B82-Zr2Al (P63/mmc): theory against experiment

Lattice constant a
- calculated, r²SCAN: 4.899 Å
- calculated, PBEsol: 4.856 Å
- experiment: 4.894 Å (Ni2In type)
- experiment: 4.904 Å (hexagonal)
- experiment: 4.894 Å (hexagonal)
- experiment: 4.882 Å (C7)

Lattice constant c
- calculated, r²SCAN: 5.936 Å
- calculated, PBEsol: 5.853 Å
- experiment: 5.928 Å (hexagonal)
- experiment: 5.928 Å (Ni2In type)
- experiment: 5.94 Å (hexagonal)
- experiment: 5.918 Å (C7)